Computed values

Q: What does MS2 give for MgC2 (space group P42/mnm) (biaxial ε∥ = -0.8%, (001) plane)?
A: The strong-absorption edge at α = 10 × 10⁴ cm⁻¹ is 4.827 eV, the reflectivity at 589 nm is 14.06 %, the index of refraction n for 589 nm light is 2.200, the imaginary refractive index (589 nm) is 0.000, the index of refraction n for 193 nm light is 2.482 and the imaginary refractive index (193 nm) is 2.044.

Task: estimate the DFT-r2SCAN result for Li6Ba4TaNbN8 (space group C2).
Answer: strong-absorption edge at α = 10 × 10⁴ cm⁻¹ 3.170 eV, reflectivity at 589 nm 19.57 %, index of refraction n for 589 nm light 2.587, imaginary refractive index (589 nm) 0.000, index of refraction n for 193 nm light 2.144 and imaginary refractive index (193 nm) 1.669

Task: estimate the DFT-HSE06 result for SnPbMg2Se2Te2 (space group P3m1).
Answer: strong-absorption edge at α = 10 × 10⁴ cm⁻¹ 2.654 eV, reflectivity at 589 nm 27.16 %, index of refraction n for 589 nm light 3.174, imaginary refractive index (589 nm) 0.097, index of refraction n for 193 nm light 1.532 and imaginary refractive index (193 nm) 1.643

Q: What does DFT-r2SCAN give for Ga4PAsSb2 (space group Amm2) (at 1 GPa)?
A: The strong-absorption edge at α = 10 × 10⁴ cm⁻¹ is 1.828 eV, the reflectivity at 589 nm is 38.53 %, the index of refraction n for 589 nm light is 4.119, the imaginary refractive index (589 nm) is 0.774, the index of refraction n for 193 nm light is 1.141 and the imaginary refractive index (193 nm) is 2.557.

Q: What does DFT-HSE06 give for CsLi3Ta4S12 (space group Im-3)?
A: The strong-absorption edge at α = 10 × 10⁴ cm⁻¹ is 0.718 eV, the reflectivity at 589 nm is 42.03 %, the index of refraction n for 589 nm light is 3.745, the imaginary refractive index (589 nm) is 1.823, the index of refraction n for 193 nm light is 1.674 and the imaginary refractive index (193 nm) is 0.919.

Task: estimate the DD-RSH-CAM result for Y3GaO6 (space group Cmc21).
Answer: strong-absorption edge at α = 10 × 10⁴ cm⁻¹ 7.468 eV, reflectivity at 589 nm 8.651 %, index of refraction n for 589 nm light 1.833, imaginary refractive index (589 nm) 0.000, index of refraction n for 193 nm light 2.102 and imaginary refractive index (193 nm) 0.000

Task: estimate the SCAN result for K4NaLiB2P4 (space group Cm).
Answer: strong-absorption edge at α = 10 × 10⁴ cm⁻¹ 2.669 eV, reflectivity at 589 nm 20.15 %, index of refraction n for 589 nm light 2.629, imaginary refractive index (589 nm) 0.000, index of refraction n for 193 nm light 1.696 and imaginary refractive index (193 nm) 1.209

Task: estimate the EV93 result for ε-MoO3 (under +1.5% shear between [100] and [010]).
Answer: strong-absorption edge at α = 10 × 10⁴ cm⁻¹ 3.128 eV, reflectivity at 589 nm 22.07 %, index of refraction n for 589 nm light 2.772, imaginary refractive index (589 nm) 0.000, index of refraction n for 193 nm light 1.636 and imaginary refractive index (193 nm) 0.953
In experiments on unstrained MoO3 (Pnma), the refractive index is 2.3.